Compound & Space group & Case & Functional & Remark & Result \\
\hline
Nb2CoIr5 & I4/mmm & - & HSE06 & - & atomic volume 14.2 Å^3/atom \\
V2AgO6 & P-1 & neutral O vacancy (site 3 of 3), 36-atom cell & PBEsol+SOC & doubtful & total spin magnetic moment of the cell 1.983 μ_B; highest spin moment of any atom 0.311 μ_B; largest absolute orbital contribution to an atom's magnetic moment 0.040 μ_B \\
orthorhombic SnZrTi2Pb4O12 & #42 & - & PBEsol & doubtful & orientationally averaged effective hole mass (harmonic average) 0.560 m_e \\
orthorhombic ZnHgBeS3 (1 0 0) & #44 & 3.7-Å-thick slab & r²SCAN & - & E_surf 0.31 J m⁻² \\
Mg3RhPd2Ga3 & P-62m & In substituting for Mg, 1 in 9 & LDA & - & near-Fermi-level density of states (DOS, window half-width ≈ 0.4 eV) 0.402 states/eV per atom \\
cubic AlCo2Ru (1 1 0) & #225 & 6.1-Å-thick slab & r²SCAN & - & near-Fermi-level density of states (DOS, window half-width ≈ 0.2 eV) 0.682 states/eV per atom; spin polarisation in the vicinity of the Fermi level -40.61 %; highest spin moment of any atom 1.832 μ_B \\
MgLa2Sn8 & Cmmm & Ga substituting for Sn (site 2 of 3), 1 in 24 & SevenNet-0 (machine-learned potential) & - & ΔE_sub -0.02 eV \\
tetragonal In3S4 & #141 & Mg replacing In (6-fold site), on 1 of 12 sublattice sites & r²SCAN & - & ΔE_sub -2.58 eV \\
tetragonal ordered FeGa0.2Al0.8 (1 1 0) & #123 & 4.0-Å-thick slab & PBEsol & - & near-Fermi-level density of states (DOS, window half-width ≈ 0.2 eV) 0.986 states/eV per atom; spin polarisation in the vicinity of the Fermi level -50.75 %; highest spin moment of any atom 2.149 μ_B \\
monoclinic LaBrI2 (0 0 1) & #11 & 7.5-Å-thick slab & WC & - & VBM depth below vacuum 6.59 eV \\
cubic AlCuRhHf & #216 & - & PBEsol & - & formation energy from the elements -0.63 eV/atom \\
trigonal IrNaRb2Br6 & #164 & - & PBEsol & - & c13 2.31 GPa; c33 16.01 GPa; c44 2.85 GPa; ν_VRH 0.258; polycrystalline longitudinal elastic wave velocity vl 1.926 km s⁻¹; speed of sound (shear waves, polycrystal) 1.100 km s⁻¹ \\
cubic SnCuCoSc & #216 & neutral Co on the Sc site, cell size N_atoms = 32 & HSE06 & - & near-Fermi-level density of states (DOS, window half-width ≈ 0.4 eV) 0.307 states/eV per atom; spin polarisation in the vicinity of the Fermi level -26.79 %; total spin magnetic moment of the cell 16.05 μ_B; highest spin moment of any atom 2.100 μ_B \\
rhombohedral NiPdIr2 (11-20) & #166 & 4.0-Å-thick slab & SOGGA & doubtful: it includes the strain energy of another functional's geometry & E_surf 2.98 J m⁻² \\
orthorhombic ordered Ba1.5Sr0.5NiH4 & #38 & - & PET-OMat-S (machine-learned potential) & - & atomic volume 16.9 Å^3/atom \\
Ba2Au4AlGe3 & P-4m2 & neutral Ge-on-Au antisite (site 3 of 3), 30-atom cell, from the pure elements & PBEsol & - & E_form 0.36 eV \\
trigonal ZnMgSrF6 & #149 & - & SevenNet-0 (machine-learned potential) & - & VRH shear modulus G 27.03 GPa; Hill Young's modulus EH 71.64 GPa; largest normal-mode wavenumber at the simulation cell's Brillouin-zone center 425.9 cm^-1; ΔH_mix relative to SrZn2F6 (P-31m) and SrMg2F6 (P-31m) -2.345 meV per atom; ν_VRH 0.325; polycrystalline longitudinal elastic wave velocity vl 5.299 km s⁻¹ \\
hexagonal dihafnium sulfide (Hf2S) & #194 & Au replacing Hf, on 1 of 16 sublattice sites & SG4 & - & ΔE_sub 1.17 eV \\
cubic GaCo2Fe & #225 & Na replacing Fe, on 1 of 8 sublattice sites & r²SCAN & - & ΔE_sub 3.59 eV \\
tetragonal RhCaSiN & #129 & neutral N on the Si site, pure-element reservoirs, 32-atom supercell & optPBE-vdW & doubtful: it includes the strain energy of another functional's geometry & E_form 3.05 eV \\
triclinic ordered Li2Sn0.5Si0.5S3 & #1 & - & SevenNet-0 (machine-learned potential) & - & formation energy from the elements -0.98 eV/atom \\
tetragonal CaKAs (1 0 0) & #129 & 5.1-Å-thick slab & HSE03 & - & theoretical electronic band gap 1.02 eV \\
cubic CoMo15 & #221 & Pb replacing Mo (site 4 of 4), on 1 of 30 sublattice sites & PBEsol+DMFT & - & maximum PM-phase persistent d-shell moment 1.128 μ_B; maximum instantaneous local moment of a d shell 1.762 μ_B \\
orthorhombic AuKSe & #63 & Hg replacing Au, on 1 of 8 sublattice sites & optB88-vdW & - & total spin magnetic moment of the cell 0.999 μ_B; highest spin moment of any atom 0.193 μ_B \\